Within r²SCAN, CuCrO₄ (copper chromate) (space group Cmcm) (under uniaxial strain of +0.8% in the [100] direction) (remark: doubtful: this method may have relaxed the cell to another structure than the given one) is found to have a calculated energy band gap of 0.00 eV.

Within mBEEF, Pt₃AuSn₈ (space group R3̄) (external pressure of 4.5 GPa) is found to have a calculated energy band gap of 0.00 eV.

BaCaCuZn₄Ge₃ (space group P4̄m2) (+3% biaxial strain in (001), no Poisson relaxation) was studied in HSE, where its calculated energy band gap equals 0.00 eV.

Sn₃Pb₃STe₅ (space group Cm) was studied in GGA-PBEsol, where its average nearest-neighbor distance at the 6-coordinate Pb site equals 3.163 angstrom.

Within r²SCAN, Au₂AlFeO₄ (space group R3̄m) is found to have an elastic stiffness constant C13 of 113.9 GPa, an elastic stiffness constant C33 of 490.0 GPa, an elastic stiffness constant C44 of 30.68 GPa, a largest atomic spin magnetic moment of 3.998 μ_B, a ν_VRH of 0.343 and a polycrystalline P-wave velocity of 5.209 km s⁻¹.

Li3TaO4 (space group P-421m) was studied in GGA-PBEsol, where its crystallographic density D_x equals 5.801 g/cc, its avg. NN distance r_NN equals 1.913 angstrom, its a equals 4.973 angstrom and its cell parameter along the c axis equals 6.151 angstrom.

Within PET-OMat-S (machine-learned potential), Mn7In2O6 (space group C2/m) is found to have a mean atomic volume of 15.5 A^3/atom.

C₆H₆N₂O₂Te (space group P1̄) was studied in LDA, where its conduction-band effective mass equals 1.99 m_0.

ordered Na₀.₅Li₀.₅ScS₂ (space group P3m1) (external pressure of 16 GPa) was studied in HSE, where its a equals 3.504 angstrom, its cell parameter along the c axis equals 23.99 angstrom, its crystallographic density D_x equals 3.229 g/cc, its avg. NN distance r_NN equals 2.491 angstrom, its smallest first-neighbour distance of scandium equals 2.480 angstrom and its longest Sc–X distance (X = first-shell neighbor) equals 2.493 angstrom.

Within vdW-DF-C09, ordered PbS₀.₂₅Se₀.₂₅Te₀.₅ (space group P4/mmm) (remark: doubtful: the gap is so narrow that the bands may be crossed or inverted) is found to have a calculated energy band gap of 0.14 eV.

Within HSE06+D3, C₁₀Br₈ (space group P2₁/c) is found to have a calculated energy band gap of 2.85 eV.

Within GGA-PBEsol, Ag₃TaS₃Te (space group R3m) is found to have a bulk modulus K of 27 GPa.

ZrCoNiZn (space group F222) was studied in r²SCAN, where its mean atomic volume equals 13.6 A^3/atom.

Within vdW-DF-cx, Ru₃Ni (space group Pmm2) ((001) biaxial strain, ε = +0.75%) is found to have a density of electronic states g(E) within roughly 0.2 eV on either side of the Fermi level of 1.023 states/eV per atom and a Fermi-surface average of v_F of 3.539 10⁵ m/s.

Cu₂ZnVS₄ (space group I4̄) (in the Cu₂ZnSnS₄ lattice) was studied in GGA-PBEsol, where its density of electronic states g(E) within roughly 0.2 eV on either side of the Fermi level equals 0.379 states/eV per atom, its DOS spin polarization near E_F equals 99.98 % and its largest atomic spin magnetic moment equals 1.131 μ_B.

NaMnAsO₄ (space group I4̄) was studied in HSE, where its calculated energy band gap equals 3.61 eV.

Within GGA-PBEsol, Ba₄ZrTaRu₂O₁₂ (space group R3̄m) ((0001) biaxial strain, ε = -1%) is found to have a calculated energy band gap of 0.00 eV.

Within PET-OMat-S (machine-learned potential), ordered HgS₀.₄Te₀.₆ (space group I4̄m2) (under +1.12% shear between [001] and [110]) is found to have an E(ε) − E(0) of 0.225 meV/atom and a shear stress of 0.194 GPa.

VRuCo₂ (space group P4/mmm) was studied in GGA-PBEsol, where its density of electronic states g(E) within roughly 0.2 eV on either side of the Fermi level equals 0.983 states/eV per atom, its Fermi-surface average of v_F equals 3.320 10⁵ m/s, its isotropic shear modulus μ (Hill approximation) equals 152.2 GPa, its Young's modulus (Voigt–Reuss–Hill average) equals 387.7 GPa, its elastic stiffness constant C11 equals 405.4 GPa and its elastic stiffness constant C12 equals 245.9 GPa.

Within evGW@r²SCAN, Ba2SrZr2PbO9 (space group P-3m1) is found to have a calculated smallest valence-to-conduction band gap at the same k-point of 5.338 eV.

Sn3GeC10 (space group R3m) was studied in PET-MAD-S 1.6 (machine-learned potential), where its elastic stiffness constant C11 equals 188.1 GPa, its elastic stiffness constant C12 equals 162.6 GPa, its elastic stiffness constant C13 equals 99.19 GPa, its elastic stiffness constant C33 equals 362.7 GPa and its elastic stiffness constant C44 equals -139.8 GPa.

Within GAM, NiCo2Ge2 (space group P4/mbm) (on the lattice of PdCo2Ge2) is found to have a density of electronic states g(E) within roughly 0.2 eV on either side of the Fermi level of 0.829 states/eV per atom.

Within AM05, Mo₂Al₂C (space group P6₃/mmc) (in the Mo₂Ga₂C lattice) is found to have a density of electronic states g(E) within roughly 0.2 eV on either side of the Fermi level of 0.421 states/eV per atom.

Fe₃Ir₂Ni₅ (space group P3m1) (under uniaxial strain of -1.5% in the [0001] direction) was studied in GGA-PBEsol, where its avg. transverse strain ε_T equals 0.367 %.

HgGa4As4S (space group R3m) (-2.4% biaxial strain in the (10-10) plane) was studied in HSE, where its mean atomic volume equals 22.6 A^3/atom.

Co₅Al₃ (space group P3m1) (in the Cu₅Al₃ lattice) was studied in r²SCAN, where its bulk modulus K equals 112 GPa.

Within GGA-PBEsol, Sc₂Te₃ (scandium(III) telluride) (space group R3̄c) (remark: without LO-TO splitting) is found to have a highest phonon wavenumber at q = 0 (without LO–TO splitting) of 267 1/cm.

Within RPA@r²SCAN, Hf₂TeSeH₂Br₂ (space group Pm) is found to have an enthalpy of formation of -1.13 eV atom⁻¹.

RbTeO₄F (space group P1̄) was studied in GGA-PBEsol, where its mean atomic volume equals 18.9 A^3/atom.

Within GGA-PBEsol, UWN4 (space group P4/mmm) (+1% biaxial strain in the (001) plane) is found to have a density of electronic states g(E) within roughly 0.2 eV on either side of the Fermi level of 0.428 states/eV per atom, an E(ε) − E(0) of 4.397 meV/atom and a half-trace of the in-plane stress tensor (compression negative) of 6.306 GPa.

Pt10PbSi (space group Pmmm) was studied in GGA-PBEsol, where its Debye characteristic temperature from elastic data equals 212.4 K.

CrRh (space group R3̄m) was studied in GGA-PBEsol (remark: not the ground state; doubtful), where its mean atomic volume equals 12.6 A^3/atom.